Calculated properties

Cs2SnI2Cl4 in #139 by r2SCAN+rVV10 → unsigned quadrupole coupling constant (QCC) of Cl 31.1 MHz, max. NQR freq. (Cl) 15.6 MHz
Pd4Cu4Zn in #139 by r2SCAN → unsigned quadrupole coupling constant (QCC) of Cu 11.7 MHz, max. NQR freq. (Cu) 6.09 MHz, V_zz at the Zn nucleus 3.83 ×10²¹ V/m², EFG asymmetry parameter η at the Zn site 0.00, unsigned quadrupole coupling constant (QCC) of Zn 11.3 MHz, max. NQR freq. (Zn) 3.39 MHz
KCuCoBr5 in #15 by r2SCAN+U+rVV10 → unsigned quadrupole coupling constant (QCC) of Cu 60.3 MHz, max. NQR freq. (Cu) 30.2 MHz, V_zz at the Co nucleus -2.12 ×10²¹ V/m², EFG asymmetry parameter η at the Co site 0.57, unsigned quadrupole coupling constant (QCC) of Co 21.5 MHz, max. NQR freq. (Co) 4.46 MHz
RbMnCl2F in #123 by r2SCAN+U → unsigned quadrupole coupling constant (QCC) of Mn 47.3 MHz, max. NQR freq. (Mn) 14.2 MHz, V_zz at the Cl nucleus 8.68 ×10²¹ V/m², EFG asymmetry parameter η at the Cl site 0.25, unsigned quadrupole coupling constant (QCC) of Cl 17.1 MHz, max. NQR freq. (Cl) 8.66 MHz